Calculated properties

wurtzite ZnS (space group P6$_{3}$mc, no. 186), -3% uniaxial strain along [1-100]; r2SCAN meta-GGA; energy relative to the unstrained cell: 5.340 meV/atom; uniaxial stress, positive in tension: -2.859 GPa
CaSiTeO$_{6}$ (space group P$\bar{6}$c2, no. 188), +1.5% uniaxial strain along [0001]; SevenNet-0 (machine-learned potential); energy relative to the unstrained cell: 1.110 meV/atom; uniaxial stress, positive in tension: 1.902 GPa
In$_{5}$Ga$_{2}$P$_{5}$As$_{2}$ (space group R3m, no. 160), -1.5% biaxial strain in the (0001) plane; r2SCAN meta-GGA; energy relative to the unstrained cell: 5.243 meV/atom; mean in-plane stress, positive in tension: -2.297 GPa
ordered AlAs$_{0.2}$Sb$_{0.8}$ (space group R3m, no. 160), -2.4% biaxial strain in the (0001) plane; DFT (PBEsol); energy relative to the unstrained cell: 12.67 meV/atom; mean in-plane stress, positive in tension: -3.081 GPa
rhombohedral KNbO$_{3}$, +1% biaxial strain in the (0001) plane; SevenNet-0+D3(BJ) (machine-learned potential); energy relative to the unstrained cell: 2.109 meV/atom; mean in-plane stress, positive in tension: 2.504 GPa
K$_{2}$HgSiSe$_{4}$ (space group I$\bar{4}$2m, no. 121), -1.2% uniaxial strain along [001]; vdW-DF2; energy relative to the unstrained cell: 0.808 meV/atom; uniaxial stress, positive in tension: -0.695 GPa
TiSiC$_{2}$ (space group P$\bar{4}$m2, no. 115), +2% uniaxial strain along [001]; MACE-MPA-0 (machine-learned potential); energy relative to the unstrained cell: 1.771 meV/atom; uniaxial stress, positive in tension: 2.311 GPa
zinc-blende Si$_{0.5}$Ge$_{0.5}$ (space group F$\bar{4}$3m, no. 216), +2.4% biaxial strain in the (110) plane; r2SCAN meta-GGA; energy relative to the unstrained cell: 14.38 meV/atom; mean in-plane stress, positive in tension: 4.445 GPa